DFT results

We ran RPBE//r2SCAN+rVV10 on the reaction HF(g) → F(surface) + 1/2 H2(g) on initially bare GaAs(110), after adsorbing 4.4 F per nm² (1.35 nm² cell) (remark: r2SCAN+rVV10 missed its lab check on metals; a rebuilt layer, which a real surface needn't reach) and found that its mean differential reaction energy over the range from zero to this coverage is -0.39 eV.

We ran RPBE on r2SCAN geometries on Ag migration by the vacancy mechanism in RuSi [Pm-3m] (on Si's site, paired with a vacancy of Si) (remark: not checked against measurements; activation energies built on it missed their lab check) and found that its activation energy for migration in three dimensions is 2.11 eV and its highest saddle-point energy for solute jumps, relative to the most stable solute–vacancy pair is 2.11 eV.

We ran r2SCAN+rVV10 on the reaction O-Al(OMe)2* + H2O → O-Al(OH)(OMe)* + MeOH (co-reactant's ligand exchange; following O-H* + Al(OMe)3 → O-Al(OMe)2* + MeOH; the grafted Al is bonded to one O and two OH of the surface) on hydroxylated α-Al2O3(0001) surface with 15.3 nm⁻² of bridging OH (in-plane supercell area of 1.37 nm²) and found that its TS bond length of the new H-O bond is 1.16 angstrom, its TS bond length of the new Al-O bond is 1.93 angstrom, its TS bond length of the scissile O-H bond is 1.28 angstrom, its TS bond length of the scissile Al-O bond is 2.01 angstrom and its lower bound on the imaginary barrier frequency ω‡ is 640 cm^-1.

We ran rev-vdW-DF2 on the reaction Rh(cyclo[CCH2CH2CHCHCH2CH2CH])(acac)* → Rh(acac)* + cyclo[CCH2CH2CHCHCH2CH2CH]* on Rh(100) (acac: acetylacetonate) (remark: this method puts whole depositions too far uphill) and found that its energy of reaction with all species adsorbed separately is 0.29 eV.